First-principles data

Compound; Space group; System; Method; Remark; Result
tetragonal Fe₂Al(100) surface; No. 139; 5.7 Å film; PBEsol; -; E_surf 2.58 J m-2
rhombohedral LiRuO₃(112̄0) surface; No. 167; 10.1 Å film; MACE-MPA-0 (machine-learned potential); -; E_surf 0.96 J m-2
ZrSnS4; P21/m; -; LDA; -; conduction-band effective mass 0.62 m0
orthorhombic YNiGeSi; No. 63; -; PET-OMat-S (machine-learned potential); -; formation energy from the elements -0.81 eV/atom
cubic RuFeAl₂(110) surface; No. 225; 8.3 Å film; PBEsol; -; "density of states within about 0.2 eV of the Fermi energy 1.050 states/eV per atom; spin polarization near the Fermi level -52.51 %; largest local magnetic moment (spin contribution) 2.315 Bohr magnetons"
hexagonal YGaO₃; No. 185; S_{O} center (site 3 of 4), 1 in 18; OFR2; doubtful: it includes the strain energy of another functional's geometry; substitution energy E_sub 3.49 eV
rhombohedral Mg₂Zn₃Se₂Te₃(112̄0) surface; No. 160; 4.3 Å film; HISS+SOC; -; ionization energy 6.16 eV
tetragonal Pt₉In₂Bi; No. 123; Sb_{Bi} center, 1 in 4; r2SCAN; -; "lattice parameter a 4.040 Å; lattice constant c 12.16 Å; average nearest-neighbor distance at the 12-coordinate dopant site 2.860 Å; relative change in volume per atom -0.485 %"
monoclinic CdHg₂ZnS₄; No. 5; -; HSE12; -; theoretical band gap Eg 1.77 eV
monoclinic TaW₃S₅Te₃; No. 6; Br_{S} center (site 2 of 5), 1 in 10; r2SCAN-L; -; density of states within about 0.4 eV of the Fermi energy 0.316 states/eV per atom
L12 FePd₃; -; Ni_{Fe} center, 1 in 8; PBEsol; doubtful; substitution energy E_sub 0.36 eV
cubic V(001) surface; No. 223; 8.9 Å film; HSE06; -; density of states within about 0.2 eV of the Fermi energy 0.850 states/eV per atom
Co2Ag; P-3m1; -; PBEsol+SOC; -; "density of states within about 0.2 eV of the Fermi energy 0.795 states/eV per atom; largest local magnetic moment (spin contribution) 1.696 Bohr magnetons; largest magnitude of the atomic orbital moment μL 0.103 Bohr magnetons"
rhombohedral Sc₄Ir₂Rh; No. 166; -; PET-OMat-S (machine-learned potential); -; formation energy from the elements -0.92 eV/atom
hexagonal KYO₂(112̄0) surface; No. 194; 6.9 Å film; HSE06; -; E_surf 1.02 J m-2
cubic ScCu₅; No. 216; -; HSE06; -; density of states within about 0.4 eV of the Fermi energy 0.427 states/eV per atom
hexagonal Pd₅Zn(101̄0) surface; No. 189; 16.3 Å film; LDA; doubtful: it includes the strain energy of another functional's geometry; E_surf 2.32 J m-2
cubic Na₄HF₃; No. 221; Ca_{Na} center (next to 4 F and 2 H), 1 in 16; HSE06; doubtful; "net spin magnetic moment per cell 0.250 Bohr magnetons; largest local magnetic moment (spin contribution) 0.015 Bohr magnetons"
orthorhombic MgZn₂S₃; No. 44; -; HSE06; -; theoretical band gap Eg 3.65 eV
orthorhombic Cs₂MnSe₂; No. 72; Seᵢ⁰ center, 30-atom cell; HSEsol; not the ground state; "theoretical largest Eg near the Fermi energy 2.471 eV; theoretical occupied-unoccupied gap 2.471 eV; net spin magnetic moment per cell 30 Bohr magnetons; largest local magnetic moment (spin contribution) 4.515 Bohr magnetons"
tetragonal Sr₂ZnO₂I₂; No. 139; freestanding sheet, 2 layers; rVV10; -; conduction-band effective mass 0.33 m0
trigonal HfVS₄; No. 164; Hf_{V}⁰ center, 36-atom cell, from the pure elements; r2SCAN+D3(BJ); doubtful: it includes the strain energy of another functional's geometry; ΔEf -2.71 eV
rhombohedral FeCo₃Si₄; No. 146; Co_{Si}⁰ center (next to 5 Co, 2 Fe and 6 Si), 32-atom cell, from the pure elements; PBEsol; -; ΔEf 2.10 eV
trigonal Ti₃Pt₂NiSi₃; No. 156; Vac_{Ni}⁰ center, 36-atom cell, from the pure elements; r2SCAN; -; ΔEf 2.61 eV
rhombohedral Zn₃Ga₂Se₆; No. 146; In_{Zn} center, 1 in 9; r2SCAN; -; substitution energy E_sub 1.58 eV
tetragonal Sc₃As₂Te; No. 139; Scᵢ⁰ center, 30-atom cell; BEEF-vdW; -; density of states within about 0.4 eV of the Fermi energy 0.563 states/eV per atom
V3Al; Fm-3m; (110) surface, 4.2 Å film; r2SCAN; -; "mean NN distance 2.376 Å; film thickness t from the outermost nuclear positions 2.829 Å; shortest interatomic distance 2.290 Å"
monoclinic Nb₂Mo₂S₃Se₅; No. 8; freestanding sheet, 2 layers; MS-B86bl; doubtful; CBM depth below vacuum 5.56 eV
orthorhombic YAg₂Al₂; No. 67; Zn_{Al} center (5-fold site), 1 in 12; r2SCAN; -; density of states within about 0.4 eV of the Fermi energy 0.472 states/eV per atom
orthorhombic In₃GaAl₃P₇; No. 44; -; r2SCAN; -; "lattice parameter a 3.991 Å; b 3.994 Å; lattice constant c 39.71 Å"
monoclinic SrMgAu₂Zn; No. 5; -; optB88-vdW; -; density of states within about 0.4 eV of the Fermi energy 0.451 states/eV per atom
PtPd2Ge4; R-3m; (11-20) surface, 9.8 Å film; r2SCAN; -; electron work function 4.74 eV